DFT results

PBEsol run on α-Ga2O3 (R-3c), (0001) surface, 4.5 Å film finished: electron affinity = 3.79 eV [measured: Ga2O3 (C2/m): electron affinity 4 eV]
PBE run on cubic GaP(110), 3.8 Å slab finished: electron affinity = 3.71 eV [measured: electron affinity 3.45 eV (single crystal, (110) face, cleaved surface, approximate preliminary value, photoemission)]
LDA run on Cd3S2Se (Imm2), (100) surface, 8.4 Å film finished: electron affinity = 4.68 eV
MS2 run on AlGaMgO4(11-20) (R3m), 7.9 Å slab finished: electron affinity = 3.14 eV
LDA run on Sb2S3, two-dimensional crystal finished: electron affinity = 4.62 eV
LDA run on corundum-type Lu2S3(0001), 6.0 Å slab finished: electron affinity = 3.19 eV
PBE0@PBE run on ordered GeS0.5Te0.5(010) (Cm), 8.0 Å slab finished: electron affinity = 3.53 eV
PBE run on Ta2O5(110) (Cmmm), 11.0 Å slab finished: electron affinity = 4.17 eV [measured: Ta2O5 (phase not stated): electron affinity 3.3 eV]